{"formula": "beta-silicon nitride", "case": "P on the N site (PN), charge +1, spin 1/2, on the N site with 3 Si at a mean 1.73 Å, about C3h symmetry, nucleus: N with 3 Si at 1.71 to 1.74 Å, 2.99 Å from the atom with the most spin, mean of 6 alike", "xc": "r2SCAN on HSE06 geometries", "remark": "this charge is never the stable one; in a test radical the isotropic part was over 25% off the all-electron value", "isotropic part of the nitrogen-14 hyperfine tensor [MHz]": 1.67, "¹⁴N dipolar HFCC A_dip (A∥ = A_iso + 2A_dip) [MHz]": 0.78}
{"formula": "sinoite (disilicon dinitride oxide)", "case": "vacancy-vacancy pair (VN–VSi), charge +1, spin 1, about C1 symmetry, nucleus: N with 2 Si at 1.72 Å, with the most spin", "xc": "HSE", "isotropic part of the nitrogen-14 hyperfine tensor [MHz]": 12.4, "¹⁴N dipolar HFCC A_dip (A∥ = A_iso + 2A_dip) [MHz]": 19.7, "¹⁴N NQCC [MHz]": 5.40, "asymmetry parameter η": 0.39, "Voronoi atomic spin population ρ [electrons]": 0.860, "integrated s spin density inside the atomic PAW sphere [electrons]": 0.019}
{"formula": "α-Al2O3", "sg": "R-3c", "case": "N on O's site next to N on O's site, charge +2, spin 1, about C1 symmetry, nucleus: N with 1 N at 1.28 Å and 3 Al at 1.94 to 2.25 Å, part of the defect and with the most spin", "xc": "HSE", "isotropic part of the nitrogen-14 hyperfine tensor [MHz]": 10.2, "¹⁴N dipolar HFCC A_dip (A∥ = A_iso + 2A_dip) [MHz]": -11.3, "¹⁴N NQCC [MHz]": -1.57, "asymmetry parameter η": 0.84, "Voronoi atomic spin population ρ [electrons]": 0.805, "integrated s spin density inside the atomic PAW sphere [electrons]": 0.017}
{"formula": "wurtzite aluminum nitride", "case": "H interstitial (H_i), charge 0, spin 1/2, about C3v symmetry, nucleus: N with 4 Al at 1.88 to 1.92 Å and 1 H at 2.11 Å, 2.11 Å from the atom with the most spin, mean of 3 alike", "xc": "HSE", "remark": "this charge is never the stable one", "isotropic part of the nitrogen-14 hyperfine tensor [MHz]": 13.0, "¹⁴N dipolar HFCC A_dip (A∥ = A_iso + 2A_dip) [MHz]": 3.56, "¹⁴N NQCC [MHz]": 0.20, "asymmetry parameter η": 0.03, "Voronoi atomic spin population ρ [electrons]": 0.064, "integrated s spin density inside the atomic PAW sphere [electrons]": 0.005}
{"formula": "alpha-gallium nitride", "case": "Ga antisite on the N site (GaN), charge 0, spin 1, about C3v symmetry, nucleus: N with 4 Ga at 1.93 to 1.97 Å, 3.25 Å from the atom with the most spin, mean of 6 alike", "xc": "PBEsol on HSE06 geometries", "isotropic part of the nitrogen-14 hyperfine tensor [MHz]": 10.0, "¹⁴N dipolar HFCC A_dip (A∥ = A_iso + 2A_dip) [MHz]": 1.77, "¹⁴N NQCC [MHz]": 0.35, "Voronoi atomic spin population ρ [electrons]": 0.075}
{"formula": "h-boron nitride", "sg": "P63/mmc", "case": "vacancy-H pair (Va_N–H_i), at the measured lattice, charge -1, spin 1/2, about Cs symmetry, nucleus: N with 3 B at 1.44 to 1.45 Å, 3.28 Å from the atom with the most spin, mean of 2 alike", "xc": "DD-PBE0 on HSE06 geometries", "isotropic part of the nitrogen-14 hyperfine tensor [MHz]": 2.26, "¹⁴N dipolar HFCC A_dip (A∥ = A_iso + 2A_dip) [MHz]": 0.41, "¹⁴N NQCC [MHz]": -0.18, "Voronoi atomic spin population ρ [electrons]": 0.011}
{"formula": "monoclinic hafnium oxide", "sg": "P21/c", "case": "N-N pair (NO–NO), charge +1, spin 1/2, on the O site with 3 Hf at a mean 2.08 Å and the O site with 3 Hf at a mean 2.08 Å, about C1 symmetry, nucleus: N with 1 N at 1.36 Å and 3 Hf at 2.19 to 2.20 Å, part of the defect, 1.36 Å from the atom with the most spin", "xc": "HSE", "isotropic part of the nitrogen-14 hyperfine tensor [MHz]": 3.69, "¹⁴N dipolar HFCC A_dip (A∥ = A_iso + 2A_dip) [MHz]": 12.7, "Voronoi atomic spin population ρ [electrons]": 0.240, "integrated s spin density inside the atomic PAW sphere [electrons]": 0.004, "l = 1 component of the spin population in the atom's PAW sphere [electrons]": 0.150}
{"formula": "zinc-blende gallium arsenide", "sg": "F-43m", "case": "N-vacancy pair (NAs–VGa), charge -2, spin 1/2, about C1 symmetry, nucleus: N with 3 Ga at 1.92 Å, part of the defect, 4.27 Å from the atom with the most spin", "xc": "r2SCAN on HSE06 geometries", "remark": "in a test radical the isotropic part was over 25% off the all-electron value", "isotropic part of the nitrogen-14 hyperfine tensor [MHz]": 0.20, "¹⁴N dipolar HFCC A_dip (A∥ = A_iso + 2A_dip) [MHz]": 0.17}